Computed values

## Au-In-Sn compound AuInSn (P42/mmc), Al_{Sn}, 1 in every 8 substituted
r²SCAN results
remark: doubtful
substitutional energy: -0.28 eV

## A15 Nb3Al
rVV10 results
electronic DOS in a window of about ±0.4 eV centered on the Fermi energy: 1.300 states/eV per atom

## CeCoSb2 (P4/nmm)
TASK results
remark: doubtful
electronic DOS in a window of about ±0.2 eV centered on the Fermi energy: 0.741 states/eV per atom
electron spin polarization in an energy window around EF: -44.49 %
largest local magnetic moment (spin contribution): 1.418 μB

## Ti-Mo compound Ti4Mo3, (10-11)-oriented slab, approximately 11 Å thick, {433} in cubic notation, with niobium replacing the outermost titanium
r²SCAN results
E_vac − EF: 3.38 eV

## Pb2SnS3 (lead tin sulfide), (100)-oriented slab, approximately 8 Å thick, {110} in cubic notation, with mercury replacing the outermost lead
rVV10 results
valence band maximum below the vacuum level: 5.22 eV

## CuIrS2 (copper iridium sulfide) (P21/m)
HSE results
remark: doubtful
computed largest gap near EF: 2.036 eV
computed electronic gap between occupied and empty levels: 2.036 eV

## Pt2Si (I4/mmm)
HSE results
bulk elastic modulus: 231 GPa

## Ca-Pt-Pd-Ga compound CaPtPdGa2 (I-4m2), Sn_{Ga}, 1 in every 10 substituted
r²SCAN results
lattice constant a: 4.253 Å
unit cell dimension c: 10.54 Å
average distance from the dopant site to its 5 nearest neighbors: 2.650 Å
ΔV/V (per-atom volumes): 2.303 %

## Mg-Mn-Rh compound MgMn2Rh3 (P4/mmm)
BEEF-vdW results
remark: doubtful: it includes the strain energy of another functional's geometry
formation enthalpy: -0.32 eV atom⁻¹

## TaTe2H (R3m)
HSE03 results
computed largest gap near EF: 1.636 eV
computed electronic gap between occupied and empty levels: 1.636 eV

## Zr2Ta2Se7S (P3m1), two solute atoms far from each other
HSE06+D3(BJ) results
electronic DOS in a window of about ±0.4 eV centered on the Fermi energy: 0.295 states/eV per atom

## Zr-Co-Sn compound Zr2Co2Sn (Cmmm), (110)-oriented surface, 7.4 Å thin film
DFT-LDA results
γ_surf: 2.03 J/m^2